Q: What does r²SCAN give for hexagonal Ti2Pt2InAl (P-6m2) (remark: metallic, and in good metals electrons carry most of the heat)?
A: The bulk/shear modulus ratio is 3.09, the longitudinal sound velocity is 4.64 km/s, the shear-wave speed cs is 2.21 km/s, the Debye velocity is 2.48 km/s, the T_Debye is 291 K and the κL,min is 0.78 W/(m K).

Q: What does r²SCAN give for UAs (Pm-3m)?
A: The calculated bandgap is 0.0 eV.
Experiment gives UAs (Fm-3m) a band gap of 0 eV (a metal, no gap).

Task: estimate the r²SCAN+rVV10 result for triclinic C16H12BrNO5S (P-1).
Answer: mean Bader effective charge QB of C 0.21 e, mean Bader effective charge QB of H 0.10 e, mean Bader effective charge QB of O -1.26 e, mean Bader effective charge QB of N -1.33 e, mean Bader effective charge QB of S 3.11 e and mean Bader effective charge QB of Br -0.05 e

Task: estimate the r²SCAN result for tetragonal DyRu2Ge2 (I4/mmm).
Answer: real permittivity ε′ at 633 nm 5.2 and Im(ε) at 633 nm 16

Q: What does r²SCAN give for rhombohedral Fe4Co8Ga3Ge (R-3m)?
A: The mean atomic volume is 11 Å3/atom.

Q: What does r²SCAN+rVV10 shifted to the HSE06 gap give for rhombohedral Li2CdGeBr6 (R3)?
A: The no(589 nm) is 2.23 and the index of refraction along c at a wavelength of 589 nm is 2.22.

Q: What does r²SCAN+rVV10 give for monoclinic C6H6BNO4 (P21/c)?
A: The m*_DOS (electrons) is 7.8 m_0, the 300 K effective density of conduction-band states NC is 5.4e+20 cm⁻³, the energy of the next conduction band above the lowest one is 0.00 eV, the hole eff. mass is 3.8 m_0, the DOS effective mass m*_DOS (holes) is 5.4 m_0 and the 300 K effective density of valence-band states NV is 3.2e+20 cm⁻³.

Task: estimate the r²SCAN result for orthorhombic Nd3Cu4Sn4 (Immm).
Answer: volume-specific absorption cross-section σ_abs/V of a small sphere in H₂O (400–700 nm) 12 μm²/μm³ and volume-specific absorption cross-section σ_abs/V of a small sphere in H₂O (700–1350 nm) 5.0 μm²/μm³

Q: What does r²SCAN give for monoclinic LaMg3Ga2 (C2/m)?
A: The R(450 nm) is 60 %, the R(550 nm) is 60 %, the R(633 nm) is 59 % and the R(650 nm) is 59 %.

Task: estimate the r²SCAN result for monoclinic Y2Ga3Al (Cm).
Answer: free-carrier plasma energy without interband screening 3.92 eV, lowest of the three principal unscreened plasma energies 3.58 eV, energy of the lowest plasmon mode 14.30 eV, opaque-surface solar absorptance α_sol 44 %, luminous transmittance T_lum for a 10 nm thin film 20 % and width of the photon-energy range with hyperbolic dispersion 0.00 eV

Q: What does r²SCAN give for KCdP3O9 (P-6c2)?
A: The mean atomic volume is 15 Å3/atom.

Task: estimate the r²SCAN result for ScMg2Rh (I4/mmm) (remark: metallic, and in good metals electrons carry most of the heat).
Answer: bulk/shear modulus ratio 1.70, longitudinal sound velocity 5.35 km/s, shear-wave speed cs 3.07 km/s, Debye velocity 3.41 km/s, T_Debye 379 K and κL,min 0.89 W/(m K)